[r2SCAN+D3(BJ)-ATM] V₅O₁₂ (P1), Ti-for-vanadium substitution (site 5 of 5), 10% Ti: net spin magnetic moment per cell = 1 μ_B, maximum site-projected spin moment = 0.619 μ_B
[MS0] zinc-blende beryllium selenide, Ru-for-Be substitution, 1 in 27: net spin magnetic moment per cell = 2 μ_B, maximum site-projected spin moment = 1.354 μ_B
[r²SCAN] Sr₂PAt (R-3m), neutral At-on-Sr antisite, 28-atom cell: net spin magnetic moment per cell = 0.998 μ_B, maximum site-projected spin moment = 0.220 μ_B
[TM] gallium(II) sulfide (R-3m), Fe-for-S substitution, 1 in 26: net spin magnetic moment per cell = 2 μ_B
[r2SCAN+D3(BJ)] ZnBeTe₂ (P-4m2), neutral interstitial H, 32-atom cell: net spin magnetic moment per cell = 1 μ_B, maximum site-projected spin moment = 0.148 μ_B
[PBEsol] cuprous chromite (Cmcm), neutral Cu monovacancy, 32-atom cell (remark: doubtful): net spin magnetic moment per cell = 0.000 μ_B, maximum site-projected spin moment = 2.380 μ_B
[PBEsol] CuMg₅O₆ (C2/m), Fe-for-Cu substitution, 1 in 4: net spin magnetic moment per cell = 7 μ_B, maximum site-projected spin moment = 3.829 μ_B
[PBEsol+SOC] iron(II) pyrophosphate (C2/m), neutral O monovacancy (site 1 of 3), 33-atom cell: net spin magnetic moment per cell = 23.99 μ_B, maximum site-projected spin moment = 3.664 μ_B, maximum magnitude of the site-projected orbital moment = 0.111 μ_B
[PBEsol] BaCu2O2 (I41/amd), Rh substituting for Cu, 1 in 12 (remark: doubtful: it relaxed to a cell whose proportions differ from the given one's by over 8%): net spin magnetic moment per cell = 1.333 μ_B, maximum site-projected spin moment = 0.661 μ_B
[PBEsol] Zn₂SSe (Cm), neutral Zn monovacancy (site 2 of 6), 24-atom cell (remark: doubtful): net spin magnetic moment per cell = 0.291 μ_B, maximum site-projected spin moment = 0.036 μ_B
[r²SCAN] Au₂KCs₃P₂ (Pm), neutral interstitial F, 32-atom cell: net spin magnetic moment per cell = 0.984 μ_B, maximum site-projected spin moment = 0.226 μ_B
[SOGGA11] stannite-type CZGS, As-for-Ge substitution, 1 in 5: net spin magnetic moment per cell = 0.922 μ_B, maximum site-projected spin moment = 0.080 μ_B
[LDA+U] rhombohedral indium monoselenide, Ni-for-In substitution (site 2 of 2), 1 in 14 (remark: doubtful: the moment doesn't fit the electron count, so bands are partly filled on this k-mesh): net spin magnetic moment per cell = 1.25 μ_B, maximum site-projected spin moment = 0.868 μ_B
[r²SCAN] BeCu2I4 (I-42m), neutral I interstitial, 35-atom cell: net spin magnetic moment per cell = 1 μ_B, maximum site-projected spin moment = 0.185 μ_B
[PBEsol] UBaSi₂O₈ (Cmcm), neutral interstitial H, 24-atom cell: net spin magnetic moment per cell = 1 μ_B
[LDA] AlGaO₃ (Cm), neutral Al monovacancy (site 3 of 3), 30-atom cell: net spin magnetic moment per cell = 3 μ_B, maximum site-projected spin moment = 0.355 μ_B
[vdW-DF2] Ga₃In₅TeSe₇ (Pm), neutral Se-on-Ga antisite (site 3 of 3), 32-atom cell: net spin magnetic moment per cell = 1 μ_B, maximum site-projected spin moment = 0.447 μ_B
[LDA] Cd₅S₄Se (I-4), neutral Cd monovacancy (next to 4 S), 30-atom cell (remark: doubtful): net spin magnetic moment per cell = 0.001 μ_B
[LDA] cubic aluminium phosphide, Ir-for-Al substitution, 1 in 27 (remark: doubtful): net spin magnetic moment per cell = 0.184 μ_B, maximum site-projected spin moment = 0.066 μ_B
[HSE06] MoCa₆O₈ (Fm-3m), neutral interstitial Mo, 30-atom cell (remark: doubtful): net spin magnetic moment per cell = 4 μ_B, maximum site-projected spin moment = 2.434 μ_B
[SCAN+rVV10] Zr2TiGeO8 (I-4), Ga substituting for Ge, 1 in 4: net spin magnetic moment per cell = 0.990 μ_B, maximum site-projected spin moment = 0.086 μ_B
[PBEsol] wolframite-type scandium tantalate (P2/c), Zn-for-Sc substitution, 1 in 4: net spin magnetic moment per cell = 0.999 μ_B, maximum site-projected spin moment = 0.104 μ_B
[r2SCAN+rVV10] rhombohedral NiLaO₃, vanadium-for-Ni substitution, 25% V: net spin magnetic moment per cell = 4.999 μ_B, maximum site-projected spin moment = 1.534 μ_B
[BEEF-vdW] dicalcium aluminate (Ima2), Ta-for-Ca substitution, 1 in 8: net spin magnetic moment per cell = 0.999 μ_B, maximum site-projected spin moment = 0.609 μ_B
[rVV10] VMoTe₄ (P-3m1), neutral Mo-on-Te antisite (site 3 of 4), 36-atom cell: net spin magnetic moment per cell = 3.988 μ_B, maximum site-projected spin moment = 1.011 μ_B
[r2SCAN+rVV10] SrCuBiS3 (Cmcm), neutral Cu-on-Sr antisite, 36-atom cell: net spin magnetic moment per cell = 1 μ_B, maximum site-projected spin moment = 0.313 μ_B
[TM] H₂MnPCO₆ (C2/m), As-for-P substitution, 1 in 4: net spin magnetic moment per cell = 20 μ_B, maximum site-projected spin moment = 4.541 μ_B
[LDA] Cs2HgI4 (P21), neutral Cs interstitial, 28-atom cell (remark: doubtful: the moment doesn't fit the electron count, so bands are partly filled on this k-mesh): net spin magnetic moment per cell = 0.749 μ_B, maximum site-projected spin moment = 0.274 μ_B
[PBEsol] V₂CaO₅ (Pmmn), Fe-for-vanadium substitution, 1 in 8 (remark: not the ground state): net spin magnetic moment per cell = 9 μ_B, maximum site-projected spin moment = 3.417 μ_B
[LDA] Cd₄AsSe₂I (I-42m), neutral I monovacancy, 32-atom cell (remark: doubtful): net spin magnetic moment per cell = 0.000 μ_B, maximum site-projected spin moment = 0.000 μ_B
[r2SCAN+rVV10] RuNi2Cu (P-6m2), neutral Ru-on-Cu antisite, 36-atom cell (remark: doubtful): net spin magnetic moment per cell = 6.25 μ_B
[r²SCAN] Bi₂CsBr₇ (P-1), neutral Br monovacancy (site 4 of 7), 40-atom cell: net spin magnetic moment per cell = 1 μ_B, maximum site-projected spin moment = 0.251 μ_B